With r²SCAN+rVV10, we obtain for a surface Ru atom (bonded to 9 Ru, and to C of the adsorbate; level with the adsorbate-free surface's top heavy atom; one of 2 alike) beside reacted W(CO)6 (split into C5O5W (on Ru) and CO (on Ru)) on clean Ru(0001) surface (adsorbed at an areal density of 0.99/nm²) (remark: other products may be lower) a smallest bond length d(Ru–Ru) of 2.57 Å, a maximum Ru–Ru bond length of 2.80 Å and a d(Ru–C_ads) of 2.22 Å.

With DFT (PBEsol), we obtain for polar orthorhombic (Pca21) HfO2 with Yb on 6.25% of the cation sites and compensating vacancies on 1.56% of the O sites (stress-free, one quasi-random Hf30Yb2O63 cell, uniform polarization reversal with oxygen crossing the cation planes, through Pbcm) (remark: not checked against measurements) a ferroelectric switching barrier of 167.7 meV per formula unit, an E_reversed − E_initial (dopants fixed in place) of 2.5 meV per formula unit and a Ps = ΔP/2 along the c axis of 67.0 μC/cm².

Calculations on an In atom (bonded to 6 O; 2.87 Å from the defect) at interstitial H (charge -1; as a hydroxyl; nearest metals In at 2.9 Å, In at 2.9 Å, In at 2.9 Å, In at 3.0 Å and In at 3.0 Å) in In2O3 with an amorphous structure with r2SCAN meta-GGA (remark: not checked against measurements; a learned potential made the glass; it may ionize in a larger cell; metals trap two of the electrons, and in HSE06 such forms are almost never as stable as charge +1; includes a lasting rearrangement of the glass; without the cell's charged background, about 0.2 eV higher per unit of positive charge; with the core hole its sign may differ) yield an initial-state indium 1s core-electron binding energy minus its mean value in the film without defects of 0.25 eV and an initial-state chemical shift of the In 1s XPS binding energy from the same atom's defect-free value of 0.13 eV.

Calculations on hafnium lead carbide MAX phase with RPBE + Boltzmann transport (remark: the same calculation in r2SCAN missed its lab check) yield a phonon-limited electrical resistivity along a at 295 K of 12.6 μΩ-cm, a c-axis phonon-limited resistivity at 295 K of 59.6 μΩ-cm and a phonon-limited electrical resistivity at 295 K, averaged over directions of 17.1 μΩ-cm.

With r²SCAN ΔSCF on r²SCAN+rVV10 geometries, we obtain for a C atom (in C10H31N5Ta; bonded to 3 H and N; one of 10 alike) of reacted Ta(NMe2)5 (turned into C10H31N5Ta (with H from the slab, on Hf and O)) on hydroxylated monoclinic HfO2(-111), with 2.3 terminal OH and 2.3 bridging OH per nm² (coverage 0.76 per nm²) (remark: its lab check passed, but had no case like this; other products may be lower) a C 1s core-level binding energy (CLBE, from the surface's pre-adsorption vacuum level, aligned to one measured peak) of 290.03 eV.

With LAK ΔSCF on r²SCAN geometries, we obtain for a hydroxyl's O at interstitial H (charge -1; with two electrons trapped on metals) in low-density amorphous InGaZnO4 (5.24 g/cm³) (remark: a learned potential made the glass; without the cell's charged background, about 0.2 eV higher per unit of positive charge; some sites may ionize in a larger cell; some sites aren't minima in HSE06; most sites include a lasting rearrangement of the glass; most sites are probably less stable than at charge +1) an average O 1s binding energy of the 6 sites bonded to 1 In and 1 Ga minus the average for O in the defect-free film of 1.07 eV, an average O 1s binding energy of the 6 sites bonded to 1 In and 1 Zn minus the average for O in the defect-free film of 0.80 eV and an average O 1s binding energy of the 3 sites bonded to 1 In and 2 Zn minus the average for O in the defect-free film of 1.24 eV.

Calculations on Mn_i in wurtzite gallium nitride (at the chemical-potential limit giving the lowest formation energy, Δμ(Mn) = -0.39 eV (elemental reference)) with r²SCAN with HSE06 band edges (remark: a lower state may be missing; not checked against measurements) yield a formation energy at the VBM for charge state +2 of 1.02 eV, a formation energy at the VBM for charge state +1 of 3.43 eV, a formation energy at the VBM for charge state 0 of 6.50 eV and a midgap formation energy of 4.23 eV.

With r2SCAN meta-GGA, we obtain for GaAs (F-43m) with Si replacing 1.56% of the As atoms (3.4×10²⁰ cm⁻³) (periodic charge-neutral doping, pristine r2SCAN lattice constants, SOC not included) (remark: not checked against measurements) a ΔE_VBM (doped minus undoped, host cores aligned) of 0.062 eV, a valence-band-edge spectral weight after doping of 95 %, a Si-projected weight of the valence-band edge of 2.5 %, a CBM shift upon doping, with host-core alignment of 0.044 eV, a retained spectral weight at the conduction band minimum (CBM) of 98 % and a Si character of the CBM of 0.3 %.

Calculations on gaseous OF2 (name: oxygen difluoride) with ωB97M-V//ωB97X-D3(BJ) yield a cation energy change on optimisation from the neutral molecule's geometry of -0.29 eV.

Calculations on paired La_Zr and V_O at the 180° DW on (010) in o-ZrO2 (Pca2_1) (Pbca-type DW (tetragonal-mode reversal, no polar-layer shift), charge state +1, complex at (0, 0, 0) and (0.25, -0.25, 0.25) of the nonpolar parent, 3-coordinate O site, 54 Å² of DW per complex, DW migration with O crossing the cation plane) with r²SCAN on r²SCAN+rVV10 geometries (remark: not checked against measurements) yield a domain-wall propagation barrier in the absence of the defect, at equal wall area of 0.688 eV.

Calculations on Mn_Si in silicon-I (optimal growth conditions for doping, Mn at -0.83 eV and Si at 0 eV on a chemical-potential scale where the pure elements are 0) with r²SCAN with HSE06 band edges (remark: not checked against measurements) yield a formation energy at the VBM for charge state +1 of 2.48 eV, a formation energy at the VBM for charge state 0 of 2.78 eV, a formation energy at the VBM for charge state -1 of 3.61 eV, a formation energy at the VBM for charge state -2 of 5.15 eV and a midgap formation energy of 2.78 eV.

Calculations on a bilayer of MoSSe (S-Mo-Se from the bottom) on MoSe2 with its upper layer shifted 7/12 of the cell's long diagonal from AbA AbA stacking (sites lettered from the bottom, anions in capitals, strained to a common lattice, AbA BcB is at 1/3) with r²SCAN+rVV10 (remark: not checked against measurements) yield a ΔE relative to AbA BcB stacking of 13.29 meV per unit cell, a perpendicular distance between facing atomic planes of neighbouring layers of 3.229 Å and an electrostatic potential of the top vacuum region relative to the bottom one of 679.5 mV.

With r²SCAN+rVV10 with HSE06 band edges, we obtain for W on Cd's site in wurtzite CdS (P63mc) (remark: such peaks were too low in GaN) an emission peak energy for radiative hole capture in charge state +1 of 1.46 eV.

Calculations on perovskite-structured LaAlO3 (epitaxial (111) film, -2% in-plane biaxial strain, C2/m symmetry, axes apc ≤ bpc ≤ cpc) with r²SCAN+rVV10 (remark: not checked against measurements; its symmetry isn't settled) yield a unit-cell edge length a of 3.738 Å, a length of lattice vector b of 3.746 Å, a lattice constant c of 3.747 Å, a volume per formula unit of 52.42 Å^3, an average cation–anion–cation bond angle between linked octahedra of 172.0 deg and a maximum absolute deviation of the lattice angles α, β, γ from 90° of 1.2 deg.

With r2SCAN meta-GGA, we obtain for K_i in cubic gallium arsenide a minimum K–Ga interatomic distance in charge state +1 of 2.68 Å.

With r²SCAN+rVV10, we obtain for the reaction H2O(g) → O(surface) + H2(g) on bare Cu(100) following oxygen adsorption, 11.8 × 10¹⁴ cm⁻² O added (periodic surface cell, 1.01 nm² in area) (remark: this method missed its lab check; a rebuilt layer, which a real surface needn't reach) a cumulative average reaction energy up to this coverage, starting from zero of 0.75 eV.